First-principles data

compound, space group, case, functional, remark, highest optical phonon frequency at Γ [1/cm]
Sr6AuN, C2/m, -, r2SCAN, without LO-TO splitting, 270
MgHfN2, R-3m, under 2.5 GPa, PBEsol, without LO-TO splitting, 655
ferroelectric LiTaO3, R3c, -, r2SCAN+D3(BJ)-ATM, without LO-TO splitting, 921
LiFe2IO6, R3, -, PBEsol, without LO-TO splitting, 604
Sr4GeTeI2, P2/m, "ε = +3% along [100], all other strain components zero", PBEsol, without LO-TO splitting, 158
Ag2Cu2TiTe4, I-42m, (001) plane strained biaxially by +0.75%, HSE06, without LO-TO splitting, 276
Ba2PbSnSe3S, Pm, -1% uniaxial strain along [001], PET-OMat-S (machine-learned potential), without LO-TO splitting, 181
In2Ga2SSe3, Pm, (001) plane strained biaxially by -3%, r2SCAN+D3(BJ), without LO-TO splitting, 321
Bi2Te3-type In2Te3, R-3m, -2.4% axial strain in the [0001] direction, r2SCAN+D3(BJ), without LO-TO splitting, 152
HfZr3C, Pm-3m, -, MACE-MPA-0 (machine-learned potential), without LO-TO splitting, 396
MgNbOsGa, F-43m, -, PET-MAD-S 1.6+D3(BJ) (machine-learned potential), without LO-TO splitting, 334
LiBSe2, I-42d, -, SOGGA11, without LO-TO splitting, 615
ScTaAg8, P4/m, -, PBEsol, without LO-TO splitting, 222
MgBe3Se3Te, Pmm2, -, PBEsol, without LO-TO splitting, 555
NiO2, P6_3mc, (0001) plane strained biaxially by +0.75%, vdW-DF-cx, doubtful: it relaxed to a cell whose proportions differ from the given one's by over 8%; without LO-TO splitting, 651
NbP2, C2/m, -, HSE06, without LO-TO splitting, 462